DFT results

rev-vdW-DF2 gives CH<sub>3</sub>CHCH<sub>2</sub> on N-terminated ε-TaN(10-11) a shortest C–Ta bond length between adsorbate and surface of 2.24 Å, a shortest H–Ta bond length between adsorbate and surface of 2.24 Å, a longest C–H bond in the adsorbed species of 1.13 Å and a longest C-C bond length in the adsorbate of 1.52 Å.